First-principles data

At the r²SCAN+rVV10 level, one CO molecule in glassy SiO2 of low density (single-cell bottleneck in a ring containing 9 silicon and 9 oxygen atoms, center-to-nearest-atom distance 2.6 Å in the pristine glass, closest approach 2.75 Å between C and O, evaluated at the transition state) (remark: the glass is a bond-switching model) shows a highest harmonic normal-mode frequency of the gas species with the glass network fixed of 2180 cm⁻¹, a 2nd largest harmonic wavenumber of the guest species with the host immobilized of 190 cm⁻¹, a guest harm. vib. freq. (3rd highest, glass fixed) of 180 cm⁻¹, a rigid-host harmonic frequency ω of guest mode 4 (in descending order of frequency) of 80 cm⁻¹ and a rigid-host harmonic frequency ω of guest mode 5 (in descending order of frequency) of 40 cm⁻¹.
According to r²SCAN+rVV10, one triplet O2 molecule in fluorosilicate glass (SiOF) with 7 atomic percent fluorine (model composition Si36F8O68) (at one cell's bottleneck, in a ring of 9 Si and 9 O atoms, centred 1.72 Å from the nearest atom of the undisturbed glass, closest contact O to F 2.45 Å, at the transition state) (remark: the glass is a bond-switching model; the search can miss sites where the gas takes an electron or reacts) has a highest harmonic normal-mode frequency of the gas species with the glass network fixed of 1620 cm⁻¹, a 2nd largest harmonic wavenumber of the guest species with the host immobilized of 270 cm⁻¹, a guest harm. vib. freq. (3rd highest, glass fixed) of 240 cm⁻¹, a rigid-host harmonic frequency ω of guest mode 4 (in descending order of frequency) of 140 cm⁻¹ and a rigid-host harmonic frequency ω of guest mode 5 (in descending order of frequency) of 80 cm⁻¹.
At the r²SCAN+rVV10 level, one Ar atom in amorphous SiO2 with one OH group to six Si (modelled as Si36O75H6) (at one cell's bottleneck, in a ring of 10 Si and 10 O atoms, centred 0.64 Å from the nearest atom of the undisturbed glass, closest contact Ar to H 2.32 Å, at the transition state) (remark: the glass is a bond-switching model) shows a highest harmonic normal-mode frequency of the gas species with the glass network fixed of 240 cm⁻¹ and a 2nd largest harmonic wavenumber of the guest species with the host immobilized of 130 cm⁻¹.
According to r²SCAN+rVV10, one Xe atom in amorphous SiOCN with 11 at.% H (Si40O40N18C10H14 model) (at rest in the deepest energy well of a single cell, centered 2.91 Å from the closest atom of the undisturbed matrix, with a closest contact of 2.91 Å between Xe and H) (remark: the glass is a bond-switching model) has a highest harmonic normal-mode frequency of the gas species with the glass network fixed of 50 cm⁻¹, a 2nd largest harmonic wavenumber of the guest species with the host immobilized of 50 cm⁻¹ and a guest harm. vib. freq. (3rd highest, glass fixed) of 30 cm⁻¹.
At the r²SCAN+rVV10 level, one Ne atom in hydrogenated amorphous silicon carbonitride (a-SiCN:H, 39 at.% H, Si36N22C28H54 cell) (at rest in the deepest energy well of a single cell, centered 2.72 Å from the closest atom of the undisturbed matrix, with a closest contact of 2.73 Å between Ne and H) (remark: the glass is a bond-switching model) shows a highest harmonic normal-mode frequency of the gas species with the glass network fixed of 50 cm⁻¹, a 2nd largest harmonic wavenumber of the guest species with the host immobilized of 40 cm⁻¹ and a guest harm. vib. freq. (3rd highest, glass fixed) of 30 cm⁻¹.
At the r²SCAN+rVV10 level, one H2 molecule in a-Al2O3 (TS for passage through one cell's bottleneck, a ring of 6 Al and 6 O, centre 1.62 Å from the closest atom of the undisturbed matrix, closest approach of H to Al 1.91 Å) (remark: a learned potential made the glass) shows a highest harmonic normal-mode frequency of the gas species with the glass network fixed of 4380 cm⁻¹, a 2nd largest harmonic wavenumber of the guest species with the host immobilized of 1350 cm⁻¹, a guest harm. vib. freq. (3rd highest, glass fixed) of 920 cm⁻¹, a rigid-host harmonic frequency ω of guest mode 4 (in descending order of frequency) of 830 cm⁻¹ and a rigid-host harmonic frequency ω of guest mode 5 (in descending order of frequency) of 670 cm⁻¹.
At the r²SCAN+rVV10 level, one H2O molecule in a-Al3O3N (at rest in the deepest energy well of a single cell, centered 1.88 Å from the closest atom of the undisturbed matrix, with a closest contact of 1.77 Å between H and O) (remark: a learned potential made the glass; bonds of the glass change; for the intact gas, which may also react with the glass) shows a rigid-host harmonic frequency ω of guest mode 7 (in descending order of frequency) of 470 cm⁻¹, a rigid-host harmonic frequency ω of guest mode 8 (in descending order of frequency) of 300 cm⁻¹ and a rigid-host harmonic frequency ω of guest mode 9 (in descending order of frequency) of 250 cm⁻¹.
According to r²SCAN+rVV10, one CO2 molecule in a-SiC:H (42 at.% H, Si40C44H60) (at the transition state in the bottleneck of one simulation cell, centered 1.48 Å from the nearest atom of the unperturbed glass, shortest contact C···H 2.00 Å) (remark: the glass is a bond-switching model; for the intact gas, which may also react with the glass) has a rigid-host harmonic frequency ω of guest mode 7 (in descending order of frequency) of 160 cm⁻¹ and a rigid-host harmonic frequency ω of guest mode 8 (in descending order of frequency) of 150 cm⁻¹.
At the r²SCAN+rVV10 level, one CO2 molecule in hydrogenated amorphous carbon (a-C:H) with 36% H (modelled as C96H54) (at one cell's lowest site, centred 2.25 Å from the nearest atom of the undisturbed glass, closest contact O to H 2.31 Å, at rest) (remark: the glass is a bond-switching model; for the intact gas, which may also react with the glass) shows a rigid-host harmonic frequency ω of guest mode 7 (in descending order of frequency) of 120 cm⁻¹, a rigid-host harmonic frequency ω of guest mode 8 (in descending order of frequency) of 100 cm⁻¹ and a rigid-host harmonic frequency ω of guest mode 9 (in descending order of frequency) of 80 cm⁻¹.
According to r²SCAN+rVV10, one He atom in P2O5-SiO2 glass with an atomic ratio Si:P of 8:1 (model composition Si32P4O74) (single-cell bottleneck in a ring containing 6 silicon and 6 oxygen atoms, center-to-nearest-atom distance 2.11 Å in the pristine glass, closest approach 2.29 Å between He and O, evaluated at the transition state) (remark: the glass is a bond-switching model) has a highest harmonic normal-mode frequency of the gas species with the glass network fixed of 480 cm⁻¹ and a 2nd largest harmonic wavenumber of the guest species with the host immobilized of 290 cm⁻¹.
At the r²SCAN+rVV10 level, one HCl molecule in porous organosilicate glass (SiCOH) with a CH3:Si ratio of 2:3 (Si27C18O45H54 model) (at rest in the deepest energy well of a single cell, centered 2.74 Å from the closest atom of the undisturbed matrix, with a closest contact of 1.79 Å between H and O) (remark: the glass is a bond-switching model) shows a highest harmonic normal-mode frequency of the gas species with the glass network fixed of 2490 cm⁻¹, a 2nd largest harmonic wavenumber of the guest species with the host immobilized of 620 cm⁻¹, a guest harm. vib. freq. (3rd highest, glass fixed) of 480 cm⁻¹, a rigid-host harmonic frequency ω of guest mode 4 (in descending order of frequency) of 110 cm⁻¹, a rigid-host harmonic frequency ω of guest mode 5 (in descending order of frequency) of 80 cm⁻¹ and a rigid-host harmonic frequency ω of guest mode 6 (in descending order of frequency) of 40 cm⁻¹.
According to r²SCAN+rVV10, one He atom in amorphous SiBCN with 8 at.% H (Si28B24N54C8H10 model) (at rest in the deepest energy well of a single cell, centered 3.03 Å from the closest atom of the undisturbed matrix, with a closest contact of 3.03 Å between He and H) (remark: the glass is a bond-switching model) has a highest harmonic normal-mode frequency of the gas species with the glass network fixed of 110 cm⁻¹.
According to r²SCAN+rVV10, one CO molecule in organosilicate glass (SiCOH) with one methyl group to three Si (modelled as Si30C10O55H30) (at one cell's bottleneck, centred 0.71 Å from the nearest atom of the undisturbed glass, closest contact C to H 2.41 Å, at the transition state) (remark: the glass is a bond-switching model; the gas only turns or shifts at the saddle; a lower path may be missing) has a highest harmonic normal-mode frequency of the gas species with the glass network fixed of 2180 cm⁻¹, a 2nd largest harmonic wavenumber of the guest species with the host immobilized of 220 cm⁻¹, a guest harm. vib. freq. (3rd highest, glass fixed) of 130 cm⁻¹, a rigid-host harmonic frequency ω of guest mode 4 (in descending order of frequency) of 110 cm⁻¹ and a rigid-host harmonic frequency ω of guest mode 5 (in descending order of frequency) of 90 cm⁻¹.
At the r²SCAN+rVV10 level, one N2 molecule in a-Si3N4 (static geometry at the minimum-energy site of one simulation cell, centre 2.63 Å from the closest atom of the guest-free glass, closest contact N···N = 2.55 Å) (remark: a learned potential made the glass; for the intact gas, which may also react with the glass) shows a highest harmonic normal-mode frequency of the gas species with the glass network fixed of 2470 cm⁻¹, a 2nd largest harmonic wavenumber of the guest species with the host immobilized of 330 cm⁻¹, a guest harm. vib. freq. (3rd highest, glass fixed) of 280 cm⁻¹, a rigid-host harmonic frequency ω of guest mode 4 (in descending order of frequency) of 250 cm⁻¹, a rigid-host harmonic frequency ω of guest mode 5 (in descending order of frequency) of 180 cm⁻¹ and a rigid-host harmonic frequency ω of guest mode 6 (in descending order of frequency) of 150 cm⁻¹.
At the r²SCAN+rVV10 level, one NH3 molecule in non-crystalline sp² BN (at rest in the deepest energy well of a single cell, centered 2.07 Å from the closest atom of the undisturbed matrix, with a closest contact of 1.62 Å between N and B) (remark: the glass is a bond-switching model; for the intact gas, which may also react with the glass) shows a rigid-host harmonic frequency ω of guest mode 7 (in descending order of frequency) of 940 cm⁻¹, a rigid-host harmonic frequency ω of guest mode 8 (in descending order of frequency) of 900 cm⁻¹, a rigid-host harmonic frequency ω of guest mode 9 (in descending order of frequency) of 500 cm⁻¹, a rigid-host harmonic frequency ω of guest mode 10 (in descending order of frequency) of 360 cm⁻¹, a rigid-host harmonic frequency ω of guest mode 11 (in descending order of frequency) of 330 cm⁻¹ and a rigid-host harmonic frequency ω of guest mode 12 (in descending order of frequency) of 250 cm⁻¹.
According to r²SCAN+rVV10, one He atom in a-TiO2 (single-cell bottleneck in a ring containing 6 titanium and 6 oxygen atoms, center-to-nearest-atom distance 1.34 Å in the pristine glass, closest approach 2.02 Å between He and O, evaluated at the transition state) (remark: a learned potential made the glass; bonds of the glass change) has a highest harmonic normal-mode frequency of the gas species with the glass network fixed of 680 cm⁻¹ and a 2nd largest harmonic wavenumber of the guest species with the host immobilized of 400 cm⁻¹.
According to r²SCAN+rVV10, one H2 molecule in hydrogenated amorphous silicon carbonitride (a-SiCN:H, 21 at.% H, Si46N32C26H28 cell) (static geometry at the minimum-energy site of one simulation cell, centre 2.42 Å from the closest atom of the guest-free glass, closest contact H···H = 2.38 Å) (remark: the glass is a bond-switching model; for the intact gas, which may also react with the glass) has a highest harmonic normal-mode frequency of the gas species with the glass network fixed of 4330 cm⁻¹, a 2nd largest harmonic wavenumber of the guest species with the host immobilized of 270 cm⁻¹, a guest harm. vib. freq. (3rd highest, glass fixed) of 210 cm⁻¹, a rigid-host harmonic frequency ω of guest mode 4 (in descending order of frequency) of 150 cm⁻¹ and a rigid-host harmonic frequency ω of guest mode 5 (in descending order of frequency) of 120 cm⁻¹.
At the r²SCAN+rVV10 level, one H2O molecule in organosilicate glass (SiCOH) with CH2 as a quarter of its bridges (modelled as Si32C16O48H32) (at one cell's bottleneck, in a ring of 7 Si and 7 O atoms, centred 2.32 Å from the nearest atom of the undisturbed glass, closest contact H to O 1.78 Å, at the transition state) (remark: the glass is a bond-switching model) shows a highest harmonic normal-mode frequency of the gas species with the glass network fixed of 3780 cm⁻¹, a 2nd largest harmonic wavenumber of the guest species with the host immobilized of 3700 cm⁻¹, a guest harm. vib. freq. (3rd highest, glass fixed) of 1650 cm⁻¹, a rigid-host harmonic frequency ω of guest mode 4 (in descending order of frequency) of 540 cm⁻¹, a rigid-host harmonic frequency ω of guest mode 5 (in descending order of frequency) of 460 cm⁻¹ and a rigid-host harmonic frequency ω of guest mode 6 (in descending order of frequency) of 450 cm⁻¹.
At the r²SCAN+rVV10 level, one CO2 molecule in BPSG oxide with atomic ratios B/Si = 3/14 and P/Si = 2/14 (simulation cell Si28B6P4O75) (TS structure at the bottleneck window of one cell, a ring made up of 4 Si, 1 B, 2 P and 7 O, centered 1.7 Å from the nearest atom of the guest-free glass, shortest contact r(C···O) = 2.40 Å) (remark: the glass is a bond-switching model) shows a highest harmonic normal-mode frequency of the gas species with the glass network fixed of 2410 cm⁻¹, a 2nd largest harmonic wavenumber of the guest species with the host immobilized of 1350 cm⁻¹, a guest harm. vib. freq. (3rd highest, glass fixed) of 630 cm⁻¹, a rigid-host harmonic frequency ω of guest mode 4 (in descending order of frequency) of 620 cm⁻¹, a rigid-host harmonic frequency ω of guest mode 5 (in descending order of frequency) of 290 cm⁻¹ and a rigid-host harmonic frequency ω of guest mode 6 (in descending order of frequency) of 250 cm⁻¹.
According to r²SCAN+rVV10, one H2O molecule in a-SiO_x with x = 1.75 (simulation cell: Si40O70) (single-cell bottleneck in a ring containing 8 silicon and 7 oxygen atoms, center-to-nearest-atom distance 2.43 Å in the pristine glass, closest approach 1.85 Å between H and O, evaluated at the transition state) (remark: the glass is a bond-switching model) has a highest harmonic normal-mode frequency of the gas species with the glass network fixed of 3860 cm⁻¹, a 2nd largest harmonic wavenumber of the guest species with the host immobilized of 3740 cm⁻¹, a guest harm. vib. freq. (3rd highest, glass fixed) of 1620 cm⁻¹, a rigid-host harmonic frequency ω of guest mode 4 (in descending order of frequency) of 430 cm⁻¹, a rigid-host harmonic frequency ω of guest mode 5 (in descending order of frequency) of 350 cm⁻¹ and a rigid-host harmonic frequency ω of guest mode 6 (in descending order of frequency) of 300 cm⁻¹.
At the r²SCAN+rVV10 level, one He atom in methylated silica glass (SiCOH) with equal numbers of methyl groups and Si atoms (simulation cell Si22C22O33H66) (at the transition state in the bottleneck of one simulation cell, centered 1.33 Å from the nearest atom of the unperturbed glass, shortest contact He···H 2.20 Å) (remark: the glass is a bond-switching model) shows a highest harmonic normal-mode frequency of the gas species with the glass network fixed of 360 cm⁻¹ and a 2nd largest harmonic wavenumber of the guest species with the host immobilized of 170 cm⁻¹.
According to r²SCAN+rVV10, one H2 molecule in a-InGaZnO4 (at rest in the deepest energy well of a single cell, centered 2.5 Å from the closest atom of the undisturbed matrix, with a closest contact of 2.20 Å between H and O) (remark: a learned potential made the glass; for the intact gas, which may also react with the glass) has a highest harmonic normal-mode frequency of the gas species with the glass network fixed of 4160 cm⁻¹, a 2nd largest harmonic wavenumber of the guest species with the host immobilized of 600 cm⁻¹, a guest harm. vib. freq. (3rd highest, glass fixed) of 460 cm⁻¹, a rigid-host harmonic frequency ω of guest mode 4 (in descending order of frequency) of 410 cm⁻¹, a rigid-host harmonic frequency ω of guest mode 5 (in descending order of frequency) of 370 cm⁻¹ and a rigid-host harmonic frequency ω of guest mode 6 (in descending order of frequency) of 230 cm⁻¹.
At the r²SCAN+rVV10 level, one He atom in a-HfAl2O5 (at rest in the deepest energy well of a single cell, centered 2.37 Å from the closest atom of the undisturbed matrix, with a closest contact of 2.41 Å between He and O) (remark: a learned potential made the glass) shows a highest harmonic normal-mode frequency of the gas species with the glass network fixed of 420 cm⁻¹, a 2nd largest harmonic wavenumber of the guest species with the host immobilized of 330 cm⁻¹ and a guest harm. vib. freq. (3rd highest, glass fixed) of 230 cm⁻¹.
According to r²SCAN+rVV10, one N2 molecule in a-Al2SiO5 (at one cell's bottleneck, in a ring of 2 Al, 3 Si and 5 O atoms, centred 1.59 Å from the nearest atom of the undisturbed glass, closest contact N to Al 2.05 Å, at the transition state) (remark: a learned potential made the glass) has a highest harmonic normal-mode frequency of the gas species with the glass network fixed of 2340 cm⁻¹, a 2nd largest harmonic wavenumber of the guest species with the host immobilized of 450 cm⁻¹, a guest harm. vib. freq. (3rd highest, glass fixed) of 390 cm⁻¹, a rigid-host harmonic frequency ω of guest mode 4 (in descending order of frequency) of 380 cm⁻¹ and a rigid-host harmonic frequency ω of guest mode 5 (in descending order of frequency) of 280 cm⁻¹.
At the r²SCAN+rVV10 level, one NH3 molecule in a-SiN:H with 20 at.% H (Si44N62H26 model) (at one cell's bottleneck, in a ring of 9 Si and 9 N atoms, centred 1.7 Å from the nearest atom of the undisturbed glass, closest contact N to H 1.66 Å, at the transition state) (remark: the glass is a bond-switching model; for the intact gas, which may also react with the glass) shows a highest harmonic normal-mode frequency of the gas species with the glass network fixed of 3560 cm⁻¹, a 2nd largest harmonic wavenumber of the guest species with the host immobilized of 3530 cm⁻¹, a guest harm. vib. freq. (3rd highest, glass fixed) of 3430 cm⁻¹, a rigid-host harmonic frequency ω of guest mode 4 (in descending order of frequency) of 1650 cm⁻¹, a rigid-host harmonic frequency ω of guest mode 5 (in descending order of frequency) of 1640 cm⁻¹ and a rigid-host harmonic frequency ω of guest mode 6 (in descending order of frequency) of 1190 cm⁻¹.